DFT results

| Formula | Space group | Theory | Electron band mass [m_e] |
|---|---|---|---|
| RbSeH·H2O | Cmc21 | r2SCAN+rVV10 | 0.38 |
| cesium carbonate (Cs2CO3) | Pnma, no. 62 | DFT (r2SCAN) | 0.59 |
| CaNiSnO(PO4)2 | Pnma, no. 62 | r2SCAN+U | 0.59 |
| C18H16BrNO2 | P-1, no. 2 | r2SCAN+rVV10 | 4.60 |
| BaF4 | P21/m, no. 11 | DFT (r2SCAN) | 3.60 |
| C22H12N6NiS4 | P-1, no. 2 | r2SCAN+rVV10 | 3.50 |
| LuYO2(O2) | Cm, no. 8 | DFT (r2SCAN) | 3.50 |
| C6H18N8O6S2 | P-1, no. 2 | r2SCAN+rVV10 | 2.40 |
| Sr2PdTeO6 | C2/m, no. 12 | DFT (r2SCAN) | 2.70 |
| GdFePoO6 | P-31c, no. 163 | r2SCAN+U | 1.10 |
| CsPbPO4 | Pnma, no. 62 | DFT (r2SCAN) | 1.10 |
| In(IO3)3 | R-3 | r2SCAN+rVV10 | 1.00 |
| Li2La2Ti3O10 | I4/mmm, no. 139 | DFT (r2SCAN) | 0.67 |
| CaLuAl3O7 | P21, no. 4 | DFT (r2SCAN) | 0.46 |
| SrLa3MgAlO8 | Amm2, no. 38 | DFT (r2SCAN) | 0.61 |
| Tl2Cu2Zr3S8 | C2/m | DFT (r2SCAN) | 0.86 |